Computed values

- Ho2(CO3)(OH)4 in P21/c, no. 14: HSE06 (remark: 4f levels left out) calculated band gap 6.97 eV
- K3NbSe4 in Pnma, no. 62: r2SCAN+rVV10 electrons per atom (filled shells, K 3p) 6.0, band centre from the valence band top (filled shells, K 3p) -13.27 eV, electrons per atom (filled shells, Nb 4d) 4.0, electrons per atom (filled shells, Se 4p) 4.8, band centre from the valence band top (filled shells, Se 4p) -1.52 eV
- LaPd4CuSn2 in R-3m, no. 166: r2SCAN reflectance (450 nm) 42 %, reflectance (550 nm) 50 %, reflectance (633 nm) 56 %, reflectance (650 nm) 58 %
- MgAlVO4 in Imma: r2SCAN+U shifted to the HSE06 gap refractive index at long wavelengths 1.86, electronic permittivity 3.46, refractive index at 589 nm 1.89, birefringence at long wavelengths 0.076, birefringence at 589 nm 0.086, Abbe number 35